Computed values

hexagonal MnCsBr₃ (space group P6₃/mmc), (0001) plane strained biaxially by -2% | PBEsol (remark: not the ground state) | largest on-site spin moment: 4.367 μ_B | MCA energy (positive for easy-axis anisotropy): -0.028 meV/atom | MAE density (easy axis if positive): -0.147 MJ/m³ | orbital magnetic moment of the most magnetic element: 0.012 μ_B | ΔE vs. the undeformed cell: 3.264 meV/atom | mean in-plane normal stress in the tension-positive convention: -0.820 GPa; vs measured: unstrained MnCsBr3 (CsNiCl3 type, P63/mmc): ordered moment 3.5 μB (for Mn, 4.5 K)